Simulation summary

| Formula | System | Method | Remark | Result |
|---|---|---|---|---|
| 180° domain wall on (010) in polar orthorhombic (Pca21) Hf₀.₇₅₀Ti₀.₂₅₀O₂ | tetragonal pattern flipped at the wall, polar layers unshifted, local structure as in the Pbca phase, one random solid-solution snapshot, N = 168 sites | r2SCAN on r2SCAN+rVV10 geometries | not checked against measurements | domain wall formation energy (DWE) 12 mJ/m²; mean barrier for the wall to move one step, held flat (with oxygen crossing the cation plane) 236 mJ/m² |
| 180° DW on (21-30) in wurtzite-type LiI | IDB* model, kink interval 2½ cells, step mechanism: kink motion | HSE06 on r2SCAN+rVV10 geometries | not checked against measurements | domain wall formation energy (DWE) 24.2 mJ/m²; Peierls energy barrier for one-step translation of the whole domain wall 18.4 mJ/m² |
| 180° DW on (21-30) in wurtzite-type GaN | IDB*-type boundary kinked every 2½ cells, advancing by displacement of its kinks, biaxially strained by +5% in the plane normal to the polar axis | LDA on r2SCAN+rVV10 geometries | not checked against measurements | domain wall formation energy (DWE) 286.1 mJ/m²; Peierls energy barrier for one-step translation of the whole domain wall 148.8 mJ/m² |
| 180° domain wall on (010) in polar orthorhombic (Pca21) Hf₀.₅Zr₀.₅O₂ | with the tetragonal pattern reversed and the polar layers shifted by half a cell, cations ordered in planes that alternate along c, at -2% biaxial strain across the polar axis | r2SCAN meta-GGA | not checked against measurements; a lower form on the path isn't counted | domain wall formation energy (DWE) 340.6 mJ/m²; barrier for the whole wall to move one step, with oxygen staying in its cation tetrahedron 307.1 mJ/m² |
| (11-20)-oriented 180° wall in LiNb₀.₁₃₆Ta₀.₈₆₄O₃ (R3c) | the Y wall, one random arrangement of 220 sites | r2SCAN on r2SCAN+rVV10 geometries | not checked against measurements | domain wall formation energy (DWE) 89 mJ/m²; average activation energy per unit wall area for moving a flat domain wall by one step 25 mJ/m² |
| 180° domain wall on (010) in polar orthorhombic (Pca21) ZrO₂ | wall model: tetragonal pattern reversed, polar layers in register (local Pbca symmetry), ε_biaxial = +2% across the polar axis | LDA on r2SCAN+rVV10 geometries | not checked against measurements | domain wall formation energy (DWE) 0.7 mJ/m²; activation energy for concerted one-step motion of the full wall with oxygen crossing the cation plane 203.1 mJ/m² |
| 180° DW on (11-20) in wurtzite-type InN | a-plane (armchair) inversion domain boundary, -2% basal-plane biaxial strain | DFT (PBEsol) | not checked against measurements; one structure has almost no gap | domain wall formation energy (DWE) 269.3 mJ/m²; Peierls energy barrier for one-step translation of the whole domain wall 252.6 mJ/m² |
| 180° DW on (21-30) in wurtzite-type SiC | IDB* model, kink interval 2½ cells, step mechanism: kink motion | r2SCAN+rVV10 | not checked against measurements | domain wall formation energy (DWE) 540.9 mJ/m²; Peierls energy barrier for one-step translation of the whole domain wall 382.8 mJ/m²; Ec for barrierless motion of the whole domain wall (0 K) 40 MV/cm; polarization change across the domain wall 382.8 μC/cm2 |
| 180° DW on (10-10) in wurtzite-type Al₀.₇₄₁Ca₀.₁₃₀Si₀.₁₃₀N | inversion boundary IDB* with zigzag structure, one sample of random alloy disorder on 216 sites | LDA on r2SCAN+rVV10 geometries | not checked against measurements | domain wall formation energy (DWE) 164 mJ/m²; average activation energy per unit wall area for moving a flat domain wall by one step 578 mJ/m² |
| 180° DW on (31-40) in wurtzite-type MgTe | IDB*-type boundary kinked every 3½ cells, advancing by displacement of its kinks, biaxially strained by +3% in the plane normal to the polar axis | r2SCAN+rVV10 | not checked against measurements | domain wall formation energy (DWE) 60.4 mJ/m²; Peierls energy barrier for one-step translation of the whole domain wall 31.7 mJ/m²; Ec for barrierless motion of the whole domain wall (0 K) 16 MV/cm; polarization change across the domain wall 80.0 μC/cm2 |
| 180° DW on (21-30) in wurtzite-type Al₀.₅₄₆Sc₀.₄₅₄N | IDB* structure, kink-kink separation 2.5 cells, kink-mediated wall motion using the existing kinks, one random occupation of 216 sites | HSE06 on r2SCAN+rVV10 geometries | not checked against measurements | domain wall formation energy (DWE) 191 mJ/m² |
| 180° domain wall on (010) in polar orthorhombic (Pca21) HfO₂ | with the tetragonal pattern reversed and the polar layers shifted by half a cell | r2SCAN meta-GGA | not checked against measurements; the cell's two walls differ | domain wall formation energy (DWE) 364.9 mJ/m²; barrier for the whole wall to move one step, with oxygen staying in its cation tetrahedron 283.4 mJ/m² |
| 180° DW on (11-20) in wurtzite-type Al₀.₅₈₃Mg₀.₂₀₈Ti₀.₂₀₈N | armchair IDB, one randomly generated alloy supercell, N = 240 sites | PBEsol on r2SCAN+rVV10 geometries | not checked against measurements | domain wall formation energy (DWE) 212 mJ/m²; average activation energy per unit wall area for moving a flat domain wall by one step 185 mJ/m² |
| 180° DW on (21-30) in wurtzite-type Al₀.₈₇₀Sc₀.₁₃₀N | IDB* structure, kink-kink separation 2.5 cells, kink-mediated wall motion using the existing kinks, one random occupation of 216 sites | LDA on r2SCAN+rVV10 geometries | not checked against measurements | domain wall formation energy (DWE) 248 mJ/m² |
| 180° DW on (10-10) in wurtzite-type Al₀.₄₁₇In₀.₅₈₃N | inversion boundary IDB* with zigzag structure, one sample of random alloy disorder on 216 sites | LDA on r2SCAN+rVV10 geometries | not checked against measurements | domain wall formation energy (DWE) 255 mJ/m² |
| the 180° domain wall on (110) in tetragonal BaTiO3 | at -1.5% biaxial strain across the polar axis | DFT (PBEsol) | not checked against measurements | domain wall formation energy (DWE) 21.5 mJ/m²; Peierls energy barrier for one-step translation of the whole domain wall 45.2 mJ/m²; polarization change across the domain wall 86.8 μC/cm2 |